Calculated properties

[DD-PBE0 on HSE06 geometries] ordered Hf0.5Zr0.5O2 (space group Pc), nearest-neighbor Al_Hf–Ta_Hf pair, polar orthorhombic phase, Hf and Zr in alternate (001) planes, charge +1, spin 1/2, about C1 symmetry, nucleus: Zr with 7 O at 2.01 to 2.37 Å, 2.37 Å from the atom with the most spin (remark: the isotropic part lacks core polarization): b(⁹¹Zr) (axial hf coupling, A∥ = a + 2b) = -0.50 MHz
[HSE06] monoclinic ZrO2 (space group P21/c), C on O's site next to Ca on Zr's site, charge -1, spin 1/2, on the O site with 3 Zr at a mean 2.09 Å, about C1 symmetry, nucleus: Zr with 7 O at 2.05 to 2.27 Å, 3.13 Å from the atom with the most spin (remark: the isotropic part lacks core polarization): b(⁹¹Zr) (axial hf coupling, A∥ = a + 2b) = -2.10 MHz